When O interstitial in low-density amorphous InGaZnO₄ (5.24 g/cm³) (charge -1, with O bonded to Ga at 1.84 Å, Ga at 1.91 Å) is calculated with r²SCAN (remark: a learned potential made the glass; a lower form of another sort isn't counted; the holes would rather be in the valence band), the net Bader charge of that oxygen atom is -0.95 e.